Computed values

Compound & Space group & Theory & Result & experiment \\
\hline
PtSeS & P3m1, #156 & r2SCAN+D4 & density 8.43 g/cm³; energy relative to competing phases 11 meV/atom & - \\
BaCeN2 & R-3m & r2SCAN meta-GGA & density 6.77 g/cm³; energy relative to competing phases 36 meV/atom; E_coh per atom 5.14 eV atom⁻¹ & - \\
ScRhIrSi2 & P4/nmm & DFT (PBEsol) & density 8.59 g/cm³; N(EF) 0.39 per eV per atom & - \\
cubic cesium strontium chloride & Pm-3m, #221 & r2SCAN meta-GGA & density 2.98 g/cm³; energy relative to competing phases 14 meV/atom; E_coh per atom 3.89 eV atom⁻¹ & - \\
WOsSiB & Cmcm & r2SCAN meta-GGA & density 14.42 g/cm³; energy relative to competing phases 162 meV/atom; E_coh per atom 6.95 eV atom⁻¹; N(EF) 0.39 per eV per atom & - \\
CsIr2Sb2 & I4/mmm, #139 & r2SCAN meta-GGA & density 9.01 g/cm³; energy relative to competing phases -19 meV/atom; E_coh per atom 4.40 eV atom⁻¹; N(EF) 0.28 per eV per atom & - \\
Cs3B2I9 & P-3m1 & r2SCAN+rVV10 & density 4.31 g/cm³; E_coh per atom 2.63 eV atom⁻¹; N(EF) 0.402 per eV per atom & - \\
LaNdThAl6 & P-3m1, #164 & r2SCAN meta-GGA & density 5.71 g/cm³; energy relative to competing phases 25 meV/atom; N(EF) 0.50 per eV per atom & - \\
ZrCu3As2 & P-3m1, #164 & r2SCAN meta-GGA & density 7.88 g/cm³; E_coh per atom 4.15 eV atom⁻¹; N(EF) 0.424 per eV per atom & - \\
AgAlGeSe4 & I-4 & r2SCAN+rVV10 & density 5.00 g/cm³; E_coh per atom 3.66 eV atom⁻¹ & - \\
AcSi2 & P6/mmm, #191 & DFT (PBE) & density 6.62 g/cm³; energy relative to competing phases 29 meV/atom; E_coh per atom 4.80 eV atom⁻¹; N(EF) 0.72 per eV per atom & - \\
Ta2As & P4/nmm, #129 & r2SCAN meta-GGA & density 13.60 g/cm³; E_coh per atom 6.67 eV atom⁻¹; N(EF) 0.449 per eV per atom & - \\
LaIrInGe2 & P4/nmm, #129 & r2SCAN meta-GGA & density 9.12 g/cm³; energy relative to competing phases 31 meV/atom; E_coh per atom 4.96 eV atom⁻¹; N(EF) 0.30 per eV per atom & - \\
K2VO2(PO4) & P21/c & r2SCAN meta-GGA & density 2.63 g/cm³; energy relative to competing phases -17 meV/atom; E_coh per atom 5.19 eV atom⁻¹ & - \\
TlSnI3 & Pnma & r2SCAN+rVV10 & density 5.99 g/cm³; energy relative to competing phases -4 meV/atom; E_coh per atom 2.65 eV atom⁻¹ & - \\
RbK2GdV2O8 & P-3m1, #164 & r2SCAN meta-GGA & density 3.86 g/cm³; energy relative to competing phases 2 meV/atom; E_coh per atom 5.53 eV atom⁻¹ & - \\
PrNiH4 & Cmcm, #63 & r2SCAN meta-GGA & density 6.19 g/cm³; N(EF) 0.159 per eV per atom & - \\
Li2MoO4 & I-42d & r2SCAN meta-GGA & density 3.31 g/cm³; E_coh per atom 5.18 eV atom⁻¹ & Li2MoO4 (R-3): density 3.03 g/cm³ (single crystal) \\
marshite (copper iodide) & - & r2SCAN meta-GGA & density 5.79 g/cm³; energy relative to competing phases 22 meV/atom; E_coh per atom 2.77 eV atom⁻¹ & density 5.62 g/cm³ (288 to 298 K), cohesive energy 2.65 eV per atom \\
ScAg2Al & Fm-3m & r2SCAN+rVV10 & density 6.85 g/cm³; energy relative to competing phases -9 meV/atom; E_coh per atom 3.90 eV atom⁻¹; N(EF) 0.37 per eV per atom & - \\
Hg5Ga2Te8 & P-4m2, #115 & DFT (PBE) & density 6.67 g/cm³; E_coh per atom 1.86 eV atom⁻¹; N(EF) 0.08 per eV per atom & Hg5Ga2Te8 (sphalerite type, F-43m): density 7.3305 g/cm³ (X-ray density) \\
r-BN & R3m & r2SCAN+D4 & density 2.32 g/cm³; energy relative to competing phases -1248 meV/atom & density 2.25 g/cm³ (rhombohedral) \\
Ba2IrPtGa2 & P4mm, #99 & r2SCAN+rVV10 & density 9.04 g/cm³; energy relative to competing phases 98 meV/atom; E_coh per atom 4.66 eV atom⁻¹; N(EF) 0.50 per eV per atom & - \\
BaNi2Ge2 & I4/mmm, #139 & r2SCAN meta-GGA & density 6.54 g/cm³; energy relative to competing phases 32 meV/atom; E_coh per atom 4.31 eV atom⁻¹; N(EF) 0.52 per eV per atom & - \\